DFT results

Compound & Space group & System & Method & Remark & Formation energy per atom [eV per atom] \\
\hline
NbCo₆Ge₆ & P6/mmm, No. 191 & - & rev-vdW-DF2 & doubtful: it includes the strain energy of another functional's geometry & -0.27 \\
NbWMo₂ & Fm-3m, No. 225 & - & rSCAN & doubtful: it includes the strain energy of another functional's geometry & -0.11 \\
FeSe & - & free-standing 2D crystal & SevenNet-l3i5 (machine-learned potential) & - & -0.25 \\
Zn7S2Se5 & R3m & - & MACE-MPA-0 (machine-learned potential) & - & -0.74 \\